RhTe6I3 in R-3c, Ni substituting for Rh, 1 in 4 by rev-vdW-DF2 -> calculated widest gap near the Fermi level 0.649 eV, calculated gap between filled and empty levels 0.000 eV
ordered SrS0.2Se0.8 in I4/mmm, v_Se× (site 1 of 2), 30-atom cell by r2SCAN -> net spin moment of the cell 0.000 μB, largest spin moment on one atom 0.000 μB